Q: What does ωB97X-D3(BJ) give for the gas-phase protolysis WOCl4 + HN(CH3)2 → WO(N(CH3)2)Cl3 + HCl?
A: The W-N bond length in the first product (bond formed by the reaction) is 1.89 angstrom, the Mayer bond order between the newly bonded W and N atoms in the first product is 1.34, the Hirshfeld stockholder charge on the first product's tungsten atom is 0.68 e, the length of the newly formed H–Cl bond in the second product is 1.28 angstrom and the MBO(H–Cl) for the new bond in the second product is 0.99.